DFT results

Q: What does HSE06 + spin-orbit coupling give for n-type conduction in CaBi$_6$V$_4$O$_{20}$ (space group P$\bar{1}$, no. 2) (remark: The electrons are so heavy that they may hop rather than move in bands, which the calculation assumes)?
A: The absolute Seebeck coefficient S(T = 300 K) at doping level N = 1e+18 cm⁻³ is -693 uV/K, the absolute Seebeck coefficient S(T = 300 K) at doping level N = 1e+19 cm⁻³ is -495 uV/K, the absolute Seebeck coefficient S(T = 300 K) at doping level N = 1e+20 cm⁻³ is -296 uV/K and the absolute Seebeck coefficient S(T = 300 K) at doping level N = 1e+21 cm⁻³ is -92 uV/K.